DFT results

Formula; Symmetry; System; Method; Remark; Result
(10-10) surface of GaN with one NH2 group bonded to each outermost gallium and one hydrogen atom to each outermost nitrogen; -; band of the antisymmetric N-H stretch of weakly hydrogen-bonded NH2 bonded to Ga and Hf (one mode per cell) at the reacting site after the step N-H* + HfCl4 → N-HfCl3* + HCl, 1.0 nm² cell; rev-vdW-DF2; the product may have lower forms; ν̃_harm 3373 cm⁻¹
zircon-type hafnium silicate; -; hafnium vacancy neighboring a phosphorus atom occupying a silicon lattice site, charge -3, C2v symmetry, local vibrational mode: the highest of 2; DFT-r2SCAN; its lab check passed, but had no case like this; ν_harm 1209 cm⁻¹
otherwise clean Si(001)-2×1, with its top layer of Ge; -; band of the Si-H stretch of SiH bonded to two Ge and Si (one mode per cell) at the reacting site after the step SiH2* → SiH* + H* (bridging neighbouring atoms of two dimers in one row (Ge and Ge)), 2.4 nm² cell; DFT-PBEsol; the product may have lower forms; ν̃_harm 1950 cm⁻¹
α-cristobalite SiO2(101) surface with 4.9 single silanol groups per nm²; -; "band of the Si-O stretch of OH bonded to Si (mixed with the motion of the slab's own bonds; one mode per cell) at the reacting site before the step O-HfCl3* + H2 → O-HfHCl2* + HCl (earlier: HfCl4 binds at O-H and loses Cl as HCl), 1.6 nm² cell"; HSE06-D3(BJ); such values missed their lab check in r2SCAN+rVV10; ν̃_harm 944 cm⁻¹
pristine Mo(110) slab; -; "band of the rock of CH3 bonded to C (mixed with the torsion of CH3 bonded to C; skeletal bend at CH bonded to two C and N; the 8th highest in wavenumber of 8 such; one mode per cell) at the reacting site after the step SiH3(NiPr2) → SiH3* + NiPr2*, 1.1 nm² cell"; r2SCAN+rVV10; "such values missed their lab check in r2SCAN+rVV10; the product may have lower forms"; "ν̃_harm 360 cm⁻¹; harmonic wavenumber ν̃ of the deuterated analogue (D instead of H) 302 cm⁻¹"
(001) facet of monoclinic HfO2 hydroxylated to 7.6 bridging OH sites per nm²; -; "band of the antisymmetric Hf-O stretch of O bonded to three Hf (mixed with the antisymmetric Hf-O stretch of O bonded to two Hf; the highest in wavenumber of 3 such; one mode per cell) at the reacting site after the step O-H* + (O)2HfCl2* → (O)3HfCl* + HCl (earlier: HfCl4 binds at O-H and loses Cl as HCl, then the grafted group loses Cl as HCl to another O-H; one surface proton had also moved), 1.1 nm² cell"; r2SCAN+rVV10; "such values missed their lab check in r2SCAN+rVV10; the product may have lower forms"; "ν̃_harm 732 cm⁻¹; harmonic wavenumber ν̃ of the deuterated analogue (D instead of H) 733 cm⁻¹"
bare Ru(0001); -; "band of the antisymmetric Ru-O stretch of O bonded to C and three Ru (mixed with the skeletal bend at Ru bonded to O and 9 Ru; 2 modes per cell) at the reacting site before the step OMe* → H2C=O* + H* (earlier: OMe is adsorbed alone), 1.0 nm² cell"; rev-vdW-DF2; such values missed their lab check in r2SCAN+rVV10; harmonic vibrational frequency (intensity-weighted average) 325 cm⁻¹
3C-silicon carbide; F-43m, No. 216; interstitial carbon, 3C polytype, charge 0, D2d symmetry, local vibrational mode: the highest of 2, mainly a stretch of C-C; PBEsol at r2SCAN's lattice; the ground state's spin is unsure; ν_harm 1412 cm⁻¹
pristine Ir(111) slab; -; "band of the bend of IrH bonded to 9 Ir and Si (mixed with the rock of SiH2 bonded to three Ir; symmetric Ir-Si stretch of SiH2 bonded to three Ir; 2 modes per cell) at the reacting site before the step SiH3* → SiH2* + H* (earlier: SiH4 dissociates at its bond to H), 1.0 nm² cell"; r2SCAN+rVV10; "such values missed their lab check in r2SCAN+rVV10; one H had left the Si atom beforehand, which the equation doesn't show"; "harmonic vibrational frequency (intensity-weighted average) 402 cm⁻¹; harmonic wavenumber ν̃ of the deuterated analogue (D instead of H) 312 cm⁻¹"
amorphous InGaZnO4 with 6.9 OH per nm²; -; "band of the bend of OH bonded to two Zn (the lower in wavenumber of 2 such; one mode per cell) at the reacting site before the step O-H* + O-SiH3* → (O)2SiH2* + H2 (earlier: SiH3(NiPr2) binds at O-H and loses NiPr2 as HNiPr2), 1.2 nm² cell"; rev-vdW-DF2; "such values missed their lab check in r2SCAN+rVV10; one small patch, and a learned potential made the glass; less sure, as it couples to atoms that were held"; ν̃_harm 727 cm⁻¹
(10-10) surface of AlN with one NH2 group bonded to each outermost aluminum and one hydrogen atom to each outermost nitrogen; -; "band of the Hf-N stretch of NH bonded to Al and Hf (mixed with the Hf-N stretch of NH2 bonded to Hf; one mode per cell) at the reacting site before the step N-H* + N-Hf(NH2)3* → (N)2Hf(NH2)2* + NH3 (earlier: HfCl4 binds at N-H and loses Cl as HCl, then NH3 replaces the grafted group's Cl with NH2, releasing HCl (three times)), 0.9 nm² cell"; rev-vdW-DF2; less sure, as it couples to atoms that were held; ν̃_harm 547 cm⁻¹
HZO; Pc, No. 7; yttrium atom occupying a zirconium lattice site neighboring a carbon atom occupying an oxygen lattice site, polar orthorhombic phase, Hf and Zr in alternate (001) planes, charge +2, at a 4-fold site of O, C1 symmetry, local vibrational mode: the highest of 2; DFT-r2SCAN; its lab check passed, but had no case like this; "ν_harm 1053 cm⁻¹; harmonic frequency with ¹³C substituted for ¹²C at the defect C atom 1029 cm⁻¹"
2H-molybdenum disulphide; -; hydrogen in an interstitial position neighboring a fluorine atom occupying a sulfur lattice site, 2H polytype, at the measured lattice, charge -1, Cs symmetry, local vibrational mode: the 4th highest of 4, in a phonon gap; DFT-r2SCAN; its lab check passed, but had no case like this; ν_harm 257 cm⁻¹
β-Si3N4(0001) with 6.0 NH2 and 6.0 NH per nm²; -; gain peak (mostly the C-H stretch of CH bonded to two C and Ru) in the infrared difference spectrum (after less before, reacting groups only, field normal to the surface, 20 cm-1 line width) of the step Ru(chd)(CO)3 → Ru(chd)(CO)2* + CO (chd = 1,3-cyclohexadiene), 1.5 nm² cell; r2SCAN+rVV10; "such values missed their lab check in r2SCAN+rVV10; the product may have lower forms"; ν̃_harm 3170 cm⁻¹
cubic indium phosphide; F-43m, No. 216; hydrogen in an interstitial position neighboring a phosphorus vacancy, charge 0, C2v symmetry, local vibrational mode: the highest of 3, an asymmetric In-H-In stretch; RPBE at r2SCAN's lattice; "the cell may be too small; may depend on the cell's size and k-points; rough, as the stretch pulls hard on its neighbours"; ν_harm 963 cm⁻¹
cubic scandia; -; hydrogen in an interstitial position, charge -1, C3 symmetry, local vibrational mode: the 2nd highest of 2; DFT-r2SCAN; -; "ν_harm 965 cm⁻¹; harmonic frequency calculated in the 80-atom host supercell with one k-point 934 cm⁻¹; harmonic vibrational frequency of the deuterated defect (H → D) 736 cm⁻¹"
zinc blende gallium arsenide; F-43m, No. 216; silicon atom occupying a gallium lattice site neighboring a nitrogen atom occupying an arsenic lattice site, charge -1, Cs symmetry, local vibrational mode: the 5th highest of 5; DFT-r2SCAN; may lie within the host's longitudinal optical band; ν_harm 289 cm⁻¹
pristine Rh(111) slab; -; "band of the antisymmetric deformation of CH3 bonded to two Rh (the higher in wavenumber of 2 such; one mode per cell) at the reacting site after the step OMe* → O* + CH3* (earlier: OMe is adsorbed alone), 1.0 nm² cell"; r2SCAN+rVV10; "such values missed their lab check in r2SCAN+rVV10; the product may have lower forms"; "ν̃_harm 1430 cm⁻¹; harmonic wavenumber ν̃ of the deuterated analogue (D instead of H) 1035 cm⁻¹"
pristine W(110) slab; -; "band of the rock of CH3 bonded to Si and W (the lower in wavenumber of 2 such; 3 modes per cell) at the reacting site after the step SiMe3(NMe2) → SiMe3* + NMe2*, 1.1 nm² cell"; DFT-PBEsol; "such values missed their lab check in r2SCAN+rVV10; the product may have lower forms"; harmonic vibrational frequency (intensity-weighted average) 719 cm⁻¹
zinc blende ZnSe; -; selenium vacancy neighboring a nitrogen atom occupying a selenium lattice site, charge -1, Cs symmetry, local vibrational mode: the 3rd highest of 4, mainly a stretch of Zn-N; RPBE at r2SCAN's lattice; the structure may be metastable in r2SCAN; harmonic frequency calculated in the 64-atom host supercell with one k-point 496 cm⁻¹
Si0.5Ge0.5(100)-(2×1) with the single dangling bond of every dimer atom passivated by H; -; "band of the scissor of CH2 bonded to C and N (mixed with the antisymmetric deformation of CH3 bonded to C; 2 modes per cell) at the reacting site after the step Si-H* + Hf(NEtMe)4 → Si-Hf(NEtMe)3* + HNEtMe, 1.2 nm² cell"; DFT-PBEsol; "one random arrangement of the alloy; the product may have lower forms"; harmonic vibrational frequency (intensity-weighted average) 1391 cm⁻¹
beta-gallium(III) oxide; C2/m, No. 12; silicon atom occupying a gallium lattice site neighboring a magnesium atom occupying a gallium lattice site, charge 0, at a 6-fold site of Ga and a 4-fold site of Ga, C1 symmetry, local vibrational mode: the highest of 4, mainly a stretch of O-Si; HSE06 at r2SCAN's lattice; its lab check passed, but had no case like this; ν_harm 940 cm⁻¹
germanium-I; -; substitutional antimony dopant neighboring a substitutional carbon dopant, at the measured lattice, charge +1, C3v symmetry, local vibrational mode: the 2nd highest of 2; DFT-r2SCAN; -; "ν_harm 491 cm⁻¹; harmonic frequency calculated in the 64-atom host supercell with one k-point 471 cm⁻¹; harmonic frequency with ¹³C substituted for ¹²C at the defect C atom 473 cm⁻¹"
CuAu-I ordered GaInAs2; P-4m2, No. 115; hydrogen in an interstitial position neighboring an indium vacancy, In and Ga in alternate (001) planes (the real alloy is mostly random), charge -1, Cs symmetry, local vibrational mode: the 3rd highest of 3, a bend or wag of H across its bond to As; DFT-r2SCAN; a nearby empty level may soften the modes too much; "ν_harm 507 cm⁻¹; harmonic frequency calculated in the 64-atom host supercell with one k-point 502 cm⁻¹; harmonic vibrational frequency of the deuterated defect (H → D) 366 cm⁻¹"
zinc blende ZnTe; -; hydrogen in an interstitial position neighboring a chlorine atom occupying a tellurium lattice site, charge 0, C2v symmetry, local vibrational mode: the highest of 4, an asymmetric Zn-H-Zn stretch; HSE06 at r2SCAN's lattice; rough, as the stretch pulls hard on its neighbours; harmonic frequency calculated in the 64-atom host supercell with one k-point 1491 cm⁻¹
pristine m-ZrO2(-111) surface; -; "band of the Mo-O stretch of O bonded to Mo and Zr (the higher in wavenumber of 2 such; one mode per cell) at the reacting site after the step MoO2Cl2 → MoO2Cl* + Cl*, 1.3 nm² cell"; r2SCAN+rVV10; "such values missed their lab check in r2SCAN+rVV10; the product may have lower forms"; ν̃_harm 926 cm⁻¹
hexagonal La2O3(0001) hydroxylated to 10.0 OH groups per nm²; -; gain peak (mostly the O-H stretch of weakly hydrogen-bonded OH bonded to three La) in the infrared difference spectrum (after less before, reacting groups only, field normal to the surface, 20 cm-1 line width) of the step O-H* + O-HfCl3* → (O)2HfCl2* + HCl (earlier: HfCl4 binds at O-H and loses Cl as HCl), 1.2 nm² cell; r2SCAN+rVV10; "such values missed their lab check in r2SCAN+rVV10; one of several forms of this termination; the product may have lower forms"; ν̃_harm 3782 cm⁻¹